Computed values

monoclinic MgFe4(PO4)4 in Pm by r2SCAN+U shifted to the HSE06 gap -> calculated absorption onset relative to the band gap 1.56 eV, direct absorption onset at α = 10 μm⁻¹ 3.52 eV, direct contribution to the absorption coefficient at 589 nm 0.00 per μm, limiting efficiency of a 0.5-micrometre-thick solar cell based on the direct absorption spectrum 2.5 %
trigonal Nb3SIBr3Cl3 in P3m1 by r2SCAN+rVV10 shifted to the HSE06 gap -> calculated absorption onset relative to the band gap 0.00 eV, direct absorption onset at α = 10 μm⁻¹ 1.88 eV, direct contribution to the absorption coefficient at 589 nm 6.5 per μm, limiting efficiency of a 0.5-micrometre-thick solar cell based on the direct absorption spectrum 28.0 %
Mn2HfSe6 in C2/m by r2SCAN+rVV10 shifted to the HSE06 gap -> calculated absorption onset relative to the band gap 0.50 eV, direct absorption onset at α = 10 μm⁻¹ 1.17 eV, direct contribution to the absorption coefficient at 589 nm 41 per μm, limiting efficiency of a 0.5-micrometre-thick solar cell based on the direct absorption spectrum 5.2 %
YAlSe3 in Cmc21 by r2SCAN+rVV10 shifted to the HSE06 gap -> calculated absorption onset relative to the band gap 0.27 eV, direct absorption onset at α = 10 μm⁻¹ 3.42 eV, direct contribution to the absorption coefficient at 589 nm 0.00 per μm, limiting efficiency of a 0.5-micrometre-thick solar cell based on the direct absorption spectrum 5.4 %
triclinic Bi3B6O14 in P1 by r2SCAN shifted to the HSE06 gap -> calculated absorption onset relative to the band gap 0.29 eV, direct absorption onset at α = 10 μm⁻¹ 1.09 eV, direct contribution to the absorption coefficient at 589 nm 10 per μm, limiting efficiency of a 0.5-micrometre-thick solar cell based on the direct absorption spectrum 20.6 %
monoclinic Li2Cu2PoO6 in C2/m by r2SCAN shifted to the HSE06 gap -> calculated absorption onset relative to the band gap 0.16 eV, direct absorption onset at α = 10 μm⁻¹ 3.08 eV, direct contribution to the absorption coefficient at 589 nm 0.00 per μm, limiting efficiency of a 0.5-micrometre-thick solar cell based on the direct absorption spectrum 12.9 %
triclinic AuS2O6F2 in P-1 by r2SCAN+rVV10 shifted to the HSE06 gap -> calculated absorption onset relative to the band gap 0.07 eV, direct absorption onset at α = 10 μm⁻¹ 2.66 eV, direct contribution to the absorption coefficient at 589 nm 0.00 per μm, limiting efficiency of a 0.5-micrometre-thick solar cell based on the direct absorption spectrum 2.9 %
Na3CeSc3Se8 in R-3m by r2SCAN+rVV10 shifted to the HSE06 gap -> calculated absorption onset relative to the band gap 0.43 eV, direct absorption onset at α = 10 μm⁻¹ 2.59 eV, direct contribution to the absorption coefficient at 589 nm 0.15 per μm, limiting efficiency of a 0.5-micrometre-thick solar cell based on the direct absorption spectrum 13.6 %
Rb3Bi2ScSe6 in C2/m by r2SCAN+rVV10 shifted to the HSE06 gap -> calculated absorption onset relative to the band gap 0.50 eV, direct absorption onset at α = 10 μm⁻¹ 2.77 eV, direct contribution to the absorption coefficient at 589 nm 0.00 per μm, limiting efficiency of a 0.5-micrometre-thick solar cell based on the direct absorption spectrum 7.0 %
tetragonal CuGaAl4Se8 in P-42m by r2SCAN shifted to the HSE06 gap -> calculated absorption onset relative to the band gap 0.36 eV, direct absorption onset at α = 10 μm⁻¹ 3.45 eV, direct contribution to the absorption coefficient at 589 nm 0.00 per μm, limiting efficiency of a 0.5-micrometre-thick solar cell based on the direct absorption spectrum 11.6 %
Ca3Y9Al18CrSiO48 in P1 by r2SCAN+U shifted to the HSE06 gap -> calculated absorption onset relative to the band gap 0.03 eV, direct absorption onset at α = 10 μm⁻¹ 7.06 eV, direct contribution to the absorption coefficient at 589 nm 4.0 per μm, limiting efficiency of a 0.5-micrometre-thick solar cell based on the direct absorption spectrum 24.4 %
tetragonal Mg4SnSi in P4/mmm by r2SCAN shifted to the HSE06 gap with spin–orbit coupling -> calculated absorption onset relative to the band gap 1.63 eV, direct absorption onset at α = 10 μm⁻¹ 2.35 eV, direct contribution to the absorption coefficient at 589 nm 3.1 per μm, limiting efficiency of a 0.5-micrometre-thick solar cell based on the direct absorption spectrum 0.2 %
monoclinic K2LaBiS4 in P2/m by r2SCAN shifted to the HSE06 gap with spin–orbit coupling -> calculated absorption onset relative to the band gap 0.15 eV, direct absorption onset at α = 10 μm⁻¹ 2.86 eV, direct contribution to the absorption coefficient at 589 nm 0.00 per μm, limiting efficiency of a 0.5-micrometre-thick solar cell based on the direct absorption spectrum 12.4 %
monoclinic K2TaBr2Cl4 in C2/m by r2SCAN+rVV10 shifted to the HSE06 gap -> calculated absorption onset relative to the band gap 0.22 eV, direct absorption onset at α = 10 μm⁻¹ 1.57 eV, direct contribution to the absorption coefficient at 589 nm 0.37 per μm, limiting efficiency of a 0.5-micrometre-thick solar cell based on the direct absorption spectrum 11.7 %
orthorhombic Cs2NaTlAs2 in Ibam by r2SCAN+rVV10 shifted to the HSE06 gap -> calculated absorption onset relative to the band gap 0.23 eV, direct absorption onset at α = 10 μm⁻¹ 1.84 eV, direct contribution to the absorption coefficient at 589 nm 18 per μm, limiting efficiency of a 0.5-micrometre-thick solar cell based on the direct absorption spectrum 26.4 %
monoclinic Bi3IrS6 in P21/m by r2SCAN+rVV10 shifted to the HSE06 gap -> calculated absorption onset relative to the band gap 0.26 eV, direct absorption onset at α = 10 μm⁻¹ 1.86 eV, direct contribution to the absorption coefficient at 589 nm 11 per μm, limiting efficiency of a 0.5-micrometre-thick solar cell based on the direct absorption spectrum 24.0 %
monoclinic Li3Bi2ScS6 in C2/m by r2SCAN shifted to the HSE06 gap with spin–orbit coupling -> calculated absorption onset relative to the band gap 0.46 eV, direct absorption onset at α = 10 μm⁻¹ 2.42 eV, direct contribution to the absorption coefficient at 589 nm 0.00 per μm, limiting efficiency of a 0.5-micrometre-thick solar cell based on the direct absorption spectrum 12.9 %
PaI4F in I4/m by r2SCAN+rVV10 shifted to the HSE06 gap -> calculated absorption onset relative to the band gap 0.20 eV, direct absorption onset at α = 10 μm⁻¹ 2.72 eV, direct contribution to the absorption coefficient at 589 nm 0.00 per μm, limiting efficiency of a 0.5-micrometre-thick solar cell based on the direct absorption spectrum 10.3 %
trigonal AgScTe2 in P-3m1 by r2SCAN shifted to the HSE06 gap with spin–orbit coupling -> calculated absorption onset relative to the band gap 0.91 eV, direct absorption onset at α = 10 μm⁻¹ 1.68 eV, direct contribution to the absorption coefficient at 589 nm 31 per μm, limiting efficiency of a 0.5-micrometre-thick solar cell based on the direct absorption spectrum 7.7 %
trigonal TlAgMnCl6 in P312 by r2SCAN+U+rVV10 shifted to the HSE06 gap -> calculated absorption onset relative to the band gap 0.49 eV, direct absorption onset at α = 10 μm⁻¹ 1.83 eV, direct contribution to the absorption coefficient at 589 nm 25 per μm, limiting efficiency of a 0.5-micrometre-thick solar cell based on the direct absorption spectrum 19.2 %
triclinic Fe2HBr6 in P-1 by r2SCAN+U+rVV10 shifted to the HSE06 gap -> calculated absorption onset relative to the band gap 0.10 eV, direct absorption onset at α = 10 μm⁻¹ 3.02 eV, direct contribution to the absorption coefficient at 589 nm 0.00 per μm, limiting efficiency of a 0.5-micrometre-thick solar cell based on the direct absorption spectrum 18.2 %
monoclinic AmGe(PO4)2 in C2/m by r2SCAN shifted to the HSE06 gap -> calculated absorption onset relative to the band gap 0.42 eV, direct absorption onset at α = 10 μm⁻¹ 4.12 eV, direct contribution to the absorption coefficient at 589 nm 1.1 per μm, limiting efficiency of a 0.5-micrometre-thick solar cell based on the direct absorption spectrum 20.5 %
monoclinic Bi2CrSe4Cl in C2/m by r2SCAN+rVV10 shifted to the HSE06 gap -> calculated absorption onset relative to the band gap 0.41 eV, direct absorption onset at α = 10 μm⁻¹ 2.14 eV, direct contribution to the absorption coefficient at 589 nm 8.2 per μm, limiting efficiency of a 0.5-micrometre-thick solar cell based on the direct absorption spectrum 22.1 %
tetragonal Na2InAlTe4 in I-4 by r2SCAN+rVV10 shifted to the HSE06 gap -> calculated absorption onset relative to the band gap 0.16 eV, direct absorption onset at α = 10 μm⁻¹ 3.10 eV, direct contribution to the absorption coefficient at 589 nm 0.00 per μm, limiting efficiency of a 0.5-micrometre-thick solar cell based on the direct absorption spectrum 8.9 %